[r2SCAN+rVV10//rev-vdW-DF2] adsorption system SiOC(CH3)(CHC(CH3)(O)) on rhodium (100) (remark: the same calculation in rev-vdW-DF2 missed its lab check): formation energy (against CH4(g), H2O(g), SiH4(g) and H2(g)) = 1.82 eV
[rev-vdW-DF2 with HSE06 band edges] HfZrO4 (P21), Er substituting for Zr, an ordered alloy, with the pure elements as reservoirs (remark: the guest's 4f shell is frozen; not checked against measurements): formation energy with Fermi level in mid gap = 0.53 eV, most stable charge with Fermi level in mid gap = -1 e
[r2SCAN meta-GGA] amorphous In-Ga oxide (In:Ga = 3:1), In atom (with a share of the trapped electrons; neighbours O at 2.10, 2.15 and 2.24 Å; nearest metal In at 2.95 Å; 3.26 Å from the defect) at interstitial H (charge -1; as a hydroxyl; nearest metals Ga at 2.3 Å, In at 2.7 Å, In at 2.8 Å, In at 2.9 Å and In at 3.1 Å) (remark: such values missed their lab check, which had only other elements; a learned potential made the glass; metals trap two of the electrons, and in HSE06 such forms are almost never as stable as charge +1; includes a lasting rearrangement of the glass): quadrupole coupling C_Q of ¹¹⁵In = -273 MHz, field-gradient asymmetry η = 0.86
[HSE06 hybrid DFT] an As dangling bond (backed by two Ga and one In) with Se in place of the As near the interface of Al2O3 on In0.5Ga0.5As(110), 0.6 Å into the In0.5Ga0.5As from interface 1, the upper (110) face of In0.5Ga0.5As against Al2O3 (remark: one site in one model; the defect moves or rebonds away from this site; not checked against measurements): passivation reaction energy (negative if exothermic) exchanging atoms with trigonal Se and grey As (Fermi level at mid-gap of In0.5Ga0.5As) = -0.75 eV
[optB86b-vdW] bilayer of GaSe-type Ga2SSe (S-Ga-Ga-Se from the bottom) on SnS2 in AbC AccA stacking, sites lettered from the bottom, anions in capitals, strained to a common lattice (remark: not checked against measurements): electrostatic potential step (vacuum above minus below) = 325.2 mV, interlayer shear mode of rigid layers = 16.6 cm-1, interlayer breathing mode of rigid layers = 30.4 cm-1
[ωB97M-V with measured sublimation enthalpies and rev-vdW-DF2's formation energy of the solid] reaction Al(CH3CH(CH2)CH3)3(g) + Ru(tmm)(CO)3(g) → RuAl(s) + 3 CH3C(CH2)CH3(g) + 4/3 CH3CCH(g) + 3 CO(g) + 11/6 H2(g), tmm: trimethylenemethane (remark: this method missed its lab check): reaction enthalpy at 298 K = 3.54 eV
[DFT-LDA] monoclinic (P21/c) HfO2 with Mg on 6.25% of the cation sites and W on 6.25% of the cation sites, stress-free, one quasi-random Hf28Mg2W2O64 cell (remark: not checked against measurements): mean optical permittivity = 5.11
[r2SCAN on r2SCAN+rVV10 geometries] a-TiSi2O6, reaction Si-O + H2O → Si-OH + H-O of one molecule with one Si-O bond, at one 1.61 Å bond picked as typical, with the attacked Si bonded to 4 O, and the leaving O to 1 Si and 1 Ti at an angle of 139° to the bond (remark: the same calculation in r2SCAN+rVV10 missed its lab check on reaction energies; a learned potential made the glass; other bonds change too; the search is unsure in glasses with a metal; the attacked bond doesn't fully break; counted from a lower form of the glass): reaction energy (from the free gas and the empty glass, negative if favourable) = 0.34 eV
[harmonic transition-state theory on RPBE//rev-vdW-DF2] reaction Ir(MeCp)(chd)* → Ir(cyclo[C(CH2)CHCHCHCH])(chd)* + H* on Ir(211) precovered with 7.7 O per nm², 1.82 nm² cell, chd: 1,3-cyclohexadiene (remark: may be too fast, as any rise to the separated fragments isn't counted): log10 of the reaction probability per collision from the gas (300 °C, if the layer doesn't block it) = -29.9
[ωB97X-D3(BJ)] an intermediate of the gas-phase ligand exchange MoCp2Cl2 + Al(CH3)3 → Mo(CH3)Cp2Cl + Al(CH3)2Cl, singlet, whose only reacting bonds are the old Al-C and the new Al-Cl, off the path (remark: spin-contaminated): Mo-Cl distance (bond that the reaction breaks) = 4.72 Å, Mo-Cl Mayer bond order (bond that the reaction breaks) = 0.00, Al-C distance (bond that the reaction breaks) = 2.01 Å, Al-C Mayer bond order (bond that the reaction breaks) = 0.91, Mo-C distance (bond that the reaction forms) = 4.71 Å, Mo-C Mayer bond order (bond that the reaction forms) = 0.00
[LC-ωPBE-D3(BJ)/SMD//B3LYP-D4 with no outer waters] aqueous conversion of [Fe(C6H4O2)(OH)(H2O)2]⁻ (distorted trigonal bipyramidal, quintet, ligand bound by 2 phenolic O) to [Fe(C6H4O2)(OH)]⁻ (trigonal planar, quintet, ligand bound by 2 phenolic O), balanced by liquid water; ligand, in any protonation state: catecholate (remark: not checked against measurements): standard Gibbs energy change at 25 °C = -4.0 kJ/mol
[a collision-limit estimate on CCSD(T)//PBE0-D3(BJ)] gas-phase reaction Sc(OMe)3 → Sc(OMe)2 + OMe (remark: not checked against measurements): log10 of an upper bound on the high-pressure rate constant in s⁻¹ (200 °C) = -35.1, log10 of an upper bound on the high-pressure rate constant in s⁻¹ (300 °C) = -25.7, log10 of an upper bound on the high-pressure rate constant in s⁻¹ (400 °C) = -19.0
[DD-PBE0] O at an interstitial site in amorphous In-Ga-Zn oxide (In:Ga:Zn = 3:2:1 at. ratio), at a site where it rests at charge 0 as a peroxide ion, with O bonded to Ga at 1.88 Å, In at 2.26 Å, and O bonded to In at 2.10 Å, In at 2.24 Å (remark: a learned potential made the glass; not checked against measurements, and a related check on crystals missed; a single hole may be bound too weakly; one site in one model): effective correlation energy U = -1.44 eV
[HSE06 hybrid DFT] O vacancy near the interface of SiO2 on relaxed Si0.25Ge0.75(001), 1.6 Å into the amorphous SiO2 from interface 2, at a site bonded to 2 Si (remark: one site in one model): net spin moment (charge state 0) = 0.00 μB, shortest distance across the vacancy, Si-Si (charge state 0) = 2.41 Å
[HSE06-D3(BJ)//r2SCAN+rVV10 with a CCSD(T) cluster correction] a-Si3N4 slab carrying 4.3 F and 4.3 NH per nm² of surface, etch step H(g) → H (on the site's neighbour N), with none of the surface's bonds parted (the first reaction of H• near the Si-N back bond (to *NH) of (*N)2(*NH)SiF), near the site: one N that starts bonded to H at 1.01, Si at 1.69 and Si at 1.71 Å, 1.16 nm² cell (remark: not checked against measurements; one patch of a glass that a learned potential made; one site of one small amorphous model; the surface is metastable, as it has a lower form): adsorption energy before reaction (negative if bound) = -0.01 eV
[r2SCAN meta-GGA] a-InGaZnO (In:Ga:Zn = 1:3:6), O atom (bonded to 1 Ga and 3 Zn; 2.96 Å from the defect) at interstitial H (charge +1; as a hydroxyl; nearest metals Ga at 2.5 Å, Zn at 2.6 Å, In at 3.0 Å, Zn at 3.0 Å and Zn at 3.1 Å) (remark: such values missed their lab check; a learned potential made the glass): quadrupole coupling C_Q of ¹⁷O = 1.21 MHz, field-gradient asymmetry η = 0.89
[ωB97M-V/SMD//B3LYP-D4 with no outer waters] [Hf(C3H2O4)(OH)(H2O)5]⁺ in aqueous solution, square antiprismatic, singlet, ligand bound by 2 carboxyl O; ligand, in any protonation state: malonate: HOMO energy = -10.090 eV, LUMO energy (may be a diffuse state) = 0.451 eV, continuum solvation energy = -488.9 kJ/mol, dipole moment (about the center of mass) = 20.77 D
[ωB97X-D3(BJ)] gas-phase addition of N2H4 to MoO2(acac)2 giving MoO(NH2NH)(acac)2(OH), acac: acetylacetonate: reaction entropy at 298 K and 1 bar = -179.7 J/(mol K), zero-point contribution to the reaction enthalpy = 6.2 kJ/mol
[PBEsol with a finer k-mesh on r2SCAN+rVV10 geometries] shorted capacitor with a tetragonal BaTiO3 (001) ferroelectric layer (P4mm) on SrRuO3(001) with SrO termination and under Al(001), 17 cation planes thick, ending in TiO2, cubic perovskite SrRuO3 and fcc Al strained to fit the film, abrupt single-domain model, polarized away from the top interface, reached by spontaneous reversal from the opposite polarity (remark: the same calculation in HSE06 missed its lab check; an electrode reconstructed; carriers spilled into the film in r2SCAN+rVV10, so barriers and fields reflect a pinned band edge, not the interface): electron barrier (interface that the polarization points away from) = -0.26 eV, electron barrier (interface that the polarization points toward) = 0.11 eV, hole barrier (interface that the polarization points away from) = 2.10 eV, hole barrier (interface that the polarization points toward) = 1.72 eV
[r2SCAN on HSE06 geometries] tetragonal SrTiO3, Au substituting for Ti, charge 0, spin 1/2, about C1 symmetry, nucleus: O with 1 Ti at 1.83 Å, 1 Au at 2.15 Å and 3 Sr at 2.56 to 2.80 Å, 2.15 Å from the atom with the most spin (remark: this charge is never the stable one; some of the distortion may be the host's own; in a test radical the isotropic part was over 25% off the all-electron value): isotropic ¹⁷O hyperfine coupling a = -116 MHz, axial ¹⁷O hyperfine coupling b (A∥ = a + 2b) = -27.3 MHz
[CCSD(T)//ωB97X-D3(BJ)] the gas-phase dissociative ionization e⁻ + SiF3(NHtBu) → SiF2(NHtBu) + F⁺ + 2 e⁻ (remark: not checked against measurements): thermochemical threshold energy at 0 K = 24.42 eV
[HSE06 on r2SCAN geometries] a-InZnO (In:Zn = 2:1), Zn atom (bonded to 4 O; 2.14 Å from the defect) at interstitial H (charge -1; as a hydroxyl; nearest metals Zn at 2.1 Å, Zn at 2.4 Å, In at 2.7 Å, In at 2.8 Å and In at 2.9 Å) (remark: such values missed their lab check; a learned potential made the glass; it may ionize in a larger cell; metals trap two of the electrons, and in HSE06 such forms are almost never as stable as charge +1): quadrupole coupling C_Q of ⁶⁷Zn = 36.5 MHz
[RPBE on r2SCAN geometries] an extra Ag atom in amorphous TiB2, relaxed from the largest voids, mean over sites (remark: the same calculation in r2SCAN missed its lab check; a learned potential made the glass; the glass settled further at some sites; other atoms move most in some hops; single hops understate the barrier to diffusion): barrier of the easiest single hop = 2.69 eV, solution energy at the easiest hop's saddle (against bulk Ag) = 4.01 eV
[r2SCAN-D4/SMD//B3LYP-D4] Sb-O bond breaking in the native-oxide cluster model Sb(OH)2-OSb(OH)2 of an III-V compound of Sb, attacked by H3PO4 in aqueous solution, 3 further explicit waters, etchant at 1 mol/L, associative path (remark: this method missed its lab check): Gibbs energy of the reactant complex relative to the separated reactants (25 °C) = -8.9 kJ/mol